Simulation summary

With DFT (LDA), we obtain for the Y-Fe-Ga compound Y<sub>2</sub>Fe<sub>2</sub>Ga (Immm, #71) (same cell size and shape as Y<sub>2</sub>Ru<sub>2</sub>Ga) a D(E) averaged from about 0.2 eV below to about 0.2 eV above E<sub>F</sub> of 1.184 states/eV per atom, a near-E<sub>F</sub> spin polarization of -33.02 % and a maximum atom-resolved spin moment of 1.202 μ_B.
With DFT-PBEsol, we obtain for AgZnAsO4 (I-4) (+0.75% biaxial strain in the (001) plane) (remark: without LO-TO splitting) an ω<sub>max</sub>(Γ) of 789 cm-1.